{"formula": "adsorbed IrF₄ on the Si-terminated (011) facet of IrSi (axes chosen so that b < a < c)", "xc": "rev-vdW-DF2", "remark": "some starts fell apart, so it may be short-lived", "shortest Ir_ads–Ir_surf distance [angstrom]": 2.62, "nearest-neighbour Ir_ads–Si_surf distance [angstrom]": 2.98, "nearest-neighbour F_ads–Si_surf distance [angstrom]": 1.71, "longest intra-adsorbate Ir-F bond length [angstrom]": 2.18}